Simulation summary

Crystal; Case; Method; Remark; Result
W at the Mo/SiO2 coincidence phase boundary, (110) plane of Mo against the O-terminated (0001) plane of α-quartz SiO2; interfacial solute density of one atom per 1.19 nm², 17:6 surface cells in coincidence at 4.7°, SiO2 side strained by -0.9% and -4.3%; r²SCAN; "not checked against measurements; an idealized interface, with no sites tried inside the SiO2; the partner has distorted"; segregation energy from a substitutional site in bulk Mo (negative if bound) (most stable site) -0.02 eV
Mg segregant at the Al-terminated Mo(110)/α-Al2O3(0001) coincidence interface; on the most loosely packed Mo site, 0.77 nm²/solute, 11:4 matched surface cells, rotated 7.1°, Al2O3 strained by 2.4%/-3.9%; r²SCAN; "not checked against measurements; an idealized interface, with no sites tried inside the Al2O3; the cell's two interfaces act on each other across the thin layer"; segregation energy from a substitutional site in bulk Mo (negative if bound) -0.20 eV
Ru at the Σ13 (431)[-111] symmetric tilt grain boundary in bcc Mo; substituting for Mo 2.3 Å from the boundary plane, one solute atom per 1.01 nm²; r²SCAN; this method missed its lab check; segregation energy from a substitutional site in bulk Mo (negative if bound) -0.46 eV
Cl at the Mo(110)/TiN(111) coincidence interface with Ti-terminated TiN; substituting at the Mo site of greatest compression, areal density one solute per 0.98 nm², 14:13 cell matching, rotation angle 0.8°, TiN in-plane strains of 0.2% and -2.7%; r²SCAN; "not checked against measurements; an idealized interface, with no sites tried inside the TiN"; segregation energy from a substitutional site in bulk Mo (negative if bound) -0.16 eV
Ta at the coincidence interface of Mo(110) with N-terminated WC-type TaN(0001); substituting on the most compressed Mo site, one solute atom per 1.05 nm², matched at 15:14 surface cells, rotated by 0.4°, TaN strained by 1.4% and -0.7%; r²SCAN; "not checked against measurements; an idealized interface, with no sites tried inside the TaN"; segregation energy from a substitutional site in bulk Mo (negative if bound) -0.45 eV